wurtzite AlN (P63mc), Y on Al's site next to interstitial N, charge +2, spin 1/2, about C1 symmetry, nucleus: N with 1 N at 1.19 Å, 2 Al at 1.96 to 2.00 Å and 1 Y at 2.42 Å, part of the defect, 1.19 Å from the atom with the most spin by hybrid DFT (HSE06) → principal component of A(¹⁴N) with the smallest absolute value -14.4 MHz, nitrogen-14 hyperfine interaction tensor eigenvalue with the middle absolute value -16.0 MHz, largest-magnitude principal value of the ¹⁴N hyperfine tensor 35.9 MHz, core spin-polarisation contribution to the ¹⁴N Fermi contact term -15.8 MHz
wurtzite gallium nitride, As–H complex (As$_{\mathrm{N}}$–H$_{\mathrm{i}}$), charge 0, spin 1/2, about Cs symmetry, nucleus: N with 4 Ga at 1.94 to 1.95 Å, 4.82 Å from the atom with the most spin, mean of 2 alike by hybrid DFT (HSE06) (remark: this charge is never the stable one) → principal component of A(¹⁴N) with the smallest absolute value 3.07 MHz, nitrogen-14 hyperfine interaction tensor eigenvalue with the middle absolute value 3.08 MHz, largest-magnitude principal value of the ¹⁴N hyperfine tensor 3.65 MHz, core spin-polarisation contribution to the ¹⁴N Fermi contact term -0.12 MHz
beta-Si3N4 (P63/m), C on Si's site next to Hf on Si's site, charge +1, spin 1/2, about C1 symmetry, nucleus: N with 2 Si at 1.73 Å, with the most spin by hybrid DFT (HSE06) → principal component of A(¹⁴N) with the smallest absolute value -11.8 MHz, nitrogen-14 hyperfine interaction tensor eigenvalue with the middle absolute value -12.5 MHz, largest-magnitude principal value of the ¹⁴N hyperfine tensor 97.1 MHz, core spin-polarisation contribution to the ¹⁴N Fermi contact term -36.1 MHz
h-BN (P63/mmc), Be on B's site next to N on B's site, at the measured lattice, charge 0, spin 1/2, about Cs symmetry, nucleus: N with 1 N at 1.38 Å and 2 B at 1.46 to 1.48 Å, 1.38 Å from the atom with the most spin by hybrid DFT (HSE06) → principal component of A(¹⁴N) with the smallest absolute value -5.07 MHz, nitrogen-14 hyperfine interaction tensor eigenvalue with the middle absolute value -5.32 MHz, largest-magnitude principal value of the ¹⁴N hyperfine tensor 8.80 MHz, core spin-polarisation contribution to the ¹⁴N Fermi contact term -3.66 MHz